Computed values

A defect pair of a B vacancy defect and a H interstitial in zinc-blende BN (charge state -1, pseudo-C3v symmetry lowered to C1) was studied in HSE06 at r2SCAN's lattice, where its bond length r(H–N) in the defect centre equals 1.040 Å and its H···N distance from the defect H atom to the nearest acceptor it points toward equals 1.926 Å.